| compound | space group | system | method | remark | average volume per atom [A^3/atom] |
|---|---|---|---|---|---|
| orthorhombic ordered SrSn0.75Si0.25 | Pmm2, #25 | +1.5% strain applied along the [001] axis | PBEsol | - | 32 |
| Co7Rh | Imm2 | - | MACE-MPA-0 (machine-learned potential) | - | 11 |
| orthorhombic YScZr6Cu4 | Pmm2, #25 | - | r2SCAN | - | 20 |
| trigonal HfW2Se4Te2 | P3m1, #156 | - | r²SCAN+rVV10 | - | 23 |
| orthorhombic RbMgInTe2 | Cmme, #67 | - | PET-MAD-S 1.6 (machine-learned potential) | - | 42 |
| rhombohedral H6SeSBr2 | R3m, #160 | -1% biaxial strain parallel to (0001) | rev-vdW-DF2 | doubtful: it relaxed to a cell whose proportions differ from the given one's by over 8% | 16 |
| orthorhombic Nb3C2N | Immm, #71 | - | r2SCAN | - | 11 |
| TiMoCo4Ag2 | P-4m2 | - | LDA | - | 12 |
| trigonal In3AlN2As2 | P3m1, #156 | - | PBEsol | - | 20 |
| Ca2V3O8 | C2/m | -0.75% biaxial strain in the (001) plane | PBEsol | - | 12 |
| trigonal HfSn4S4Se6 | P3m1, #156 | - | r²SCAN+rVV10 | - | 25 |
| LaZr | Pm-3m | - | vdW-DF3-opt2 | - | 28 |